Calculated properties

Formula; Method; Result
SnSe doped with sodium (10^20 cm⁻³) and lead (10^19.4 cm⁻³) at a growth temperature of 350 °C and an anion share of 1; VASP (PBEsol with hybrid band edges); "base-10 logarithm of the hole concentration per cm³ 20.00; acceptor ionization energy 0.00163 eV; log10 of the compensating charge density in e/cm³ 16; μ − μ_sat 0.118 eV"
Si, doped with 10^20.3 cm⁻³ B, grown at 1200 °C; VASP (PBEsol with hybrid band edges); "base-10 logarithm of the hole concentration per cm³ 20.30; acceptor ionization energy 0.0274 eV; μ − μ_sat 0.210 eV"
BP grown at 1100 °C (anion share 1) with Be at a doping level of 10^19.3 cm⁻³; VASP (PBEsol with hybrid band edges); "base-10 logarithm of the hole concentration per cm³ 19.29; acceptor ionization energy 0.0792 eV; μ − μ_sat 0.552 eV"
annealed Ga-doped Si (Ga content 10^19.75 cm⁻³, growth temperature 1200 °C, hydrogen pressure during growth 10^−1 bar, annealing temperature 300 °C); our DFT code (r²SCAN); "base-10 logarithm of the hole concentration per cm³ 19.75; μ − μ_sat -0.378 eV"
magnesium-doped GaP with a dopant concentration of 10^15.6 cm⁻³, annealed at 475 °C after growth at 800 °C, an anion share of 0.5 and a hydrogen partial pressure of 10^−1 bar; our DFT code (r²SCAN); "base-10 logarithm of the hole concentration per cm³ 15.60; μ − μ_sat -0.952 eV"
WS2, doped with 10^17.1 cm⁻³ Ta, grown at 600 °C with anion share 0.3; VASP (PBEsol); "base-10 logarithm of the hole concentration per cm³ 16.87; base-10 logarithm of the equilibrium solubility in cm⁻³ 20.67; μ − μ_sat -1.26 eV"
CuGaO2, doped with 10^20.45 cm⁻³ Mg, grown at 1100 °C with anion share 0.66 and copper share 1; our DFT code (r²SCAN); "base-10 logarithm of the hole concentration per cm³ 20.22; μ − μ_sat -0.659 eV"
4H-SiC, doped with 10^17.9 cm⁻³ Al, grown at 1750 °C with anion share 0.8; our DFT code (r²SCAN); "base-10 logarithm of the hole concentration per cm³ 17.38; base-10 logarithm of the equilibrium solubility in cm⁻³ 20.20; μ − μ_sat -1.55 eV"
ZnTe grown at 600 °C (anion share 1) with Cu at a doping level of 10^17.25 cm⁻³; VASP (PBEsol); "base-10 logarithm of the hole concentration per cm³ 18.44; base-10 logarithm of the equilibrium solubility in cm⁻³ 20.19; μ − μ_sat -0.839 eV"
WSe2 grown at 1100 °C (anion share 0.55) with Nb at a doping level of 10^20.6 cm⁻³; VASP (PBEsol with hybrid band edges); "base-10 logarithm of the hole concentration per cm³ 20.60; base-10 logarithm of the equilibrium solubility in cm⁻³ 20.86; μ − μ_sat -0.171 eV"
GaAs, doped with 10^19 cm⁻³ Zn, grown at 450 °C with anion share 0.5; VASP (PBEsol with hybrid band edges); "base-10 logarithm of the hole concentration per cm³ 19.00; acceptor ionization energy 0.0223 eV; base-10 logarithm of the equilibrium solubility in cm⁻³ 18.96; μ − μ_sat 0.0121 eV"
magnesium-doped GaSb with a dopant concentration of 10^18.8 cm⁻³, annealed at 450 °C after growth at 690 °C, an anion share of 0.5 and a hydrogen partial pressure of 10^−1 bar; HSE (33% exact exchange) defect energies in mass action; "base-10 logarithm of the hole concentration per cm³ 18.80; log10 of the compensating charge density in e/cm³ 13.24; base-10 logarithm of the equilibrium solubility in cm⁻³ 19.54; μ − μ_sat -0.297 eV"